{"formula": "PuNaK₂Br₆", "sg": "P2₁/c, monoclinic", "xc": "r²SCAN+U", "total magnetic moment per atom [μ_B/atom]": 0.50}
{"formula": "MnK₂GeBr₆", "sg": "R3̄, rhombohedral", "xc": "r²SCAN+U+rVV10", "total magnetic moment per atom [μ_B/atom]": 0.00}